Simulation summary

compound & space group & method & ΔE$_{f}$ [eV/atom] \\
\hline
Ge2Pb3C3Sn2 & R3m & DFT-LDA & 0.96 \\
TeMoO$_{6}$ & P4/mbm, no. 127 & r2SCAN meta-GGA & -1.48 \\